DFT results

Q: What does harmonic transition-state theory on r2SCAN+rVV10//rev-vdW-DF2 give for MoO2Br2* dissociation to MoOBr2* + O* on NH/Mo(321) with 12.6 NH species/nm² (A = 1.11 nm²) (remark: the same calculation in rev-vdW-DF2 missed its lab check on clean surfaces' barriers; the barrier may be far too high, as the top wasn't joined to the reactant; no saddle, as the path falls straight to the products; may be too fast, as any rise to the separated fragments isn't counted)?
A: The log10(reaction probability per collision from the gas) at 300 °C, site blocking by the layer ignored is 0.0.